B-doped TiC(111)/4H-SiC(0001) interface (B on Si site), impurity sheet density 3.05×10¹⁴ cm⁻² | r2SCAN meta-GGA (remark: a lone dopant may differ; an idealized interface; this method failed its lab check on Si and Ge) | dopant-induced shift of the electron Schottky barrier: -0.14 eV
corundum-structured In₂O₃ (112̄0)–Cu (111) interface | r2SCAN+rVV10 (remark: this method failed a lab check: a work of adhesion's change between two substrates) | interfacial work of separation: 1.53 J/m² | adhesion energy Wad (capped at twice the metal's surface energy): 1.53 J/m² | Young's contact angle: 100 °
Fd-3m LaRu2(100) on Amm2 BaTiO3(100) | r2SCAN+rVV10 (remark: this method failed a lab check: work of separation) | interfacial work of separation: 2.52 J/m²
ferroelectric orthorhombic HfO₂ (100)/ScTaO₄ (010) heterojunction | r2SCAN+rVV10 with HSE06 band edges | ΔEv (HfO₂ relative to ScTaO₄): 0.13 eV | ΔEc (HfO₂ relative to ScTaO₄): 0.38 eV